| compound | space group | functional | remark | result |
|---|---|---|---|---|
| Cr1 Li1 Ni1 O8 P2 | Pc, no. 7 | r2SCAN+U | - | density 3.80 g/cm³; energy above competing phases 13 meV/atom |
| copper(I) orthovanadate | I-42m, no. 121 | r2SCAN+U with independent particles and r2SCAN+U's gap, where absorption reaches 1 per μm | by direct transitions alone, 0.54 eV above the indirect gap | photon energy at which absorption reaches 1 per μm 1.67 eV |
| Al2 As1 Ge1 K1 | P6₃mc, no. 186 | hybrid DFT (HSE06) | - | theoretical band gap 0.73 eV |
| Cu2NiTiO4 | P2/m | r2SCAN+U | - | formation energy -1.75 eV/atom |